{"formula": "AcAgTe2", "sg": "P-421m", "xc": "r²SCAN+rVV10", "density ρ [g/cc]": 6.80, "ΔE vs. competing phases [meV/atom]": 130, "cohesion energy [eV per atom]": 4.14}
{"formula": "molybdenum diphosphide (MoP2)", "sg": "No. 12", "xc": "r²SCAN+rVV10", "Drude plasma energy (maximum over directions) [eV]": 3.70, "plasma frequency anisotropy ωp,max/ωp,mid": 1.9}
{"formula": "TaLiN2", "sg": "No. 166", "xc": "r²SCAN", "highest hole effective mass in any crystal direction [m₀]": 0.85, "energy separation to the next band at the valence band maximum [eV]": 1.36, "minimum interband spacing to the next-higher band over near-edge electron states [eV]": 3.11, "minimum VB1–VB2 splitting over states near the VBM [eV]": 0.00}
{"formula": "BiGaBa", "sg": "No. 164", "xc": "r²SCAN+rVV10", "volume [Å³/atom]": 33.6}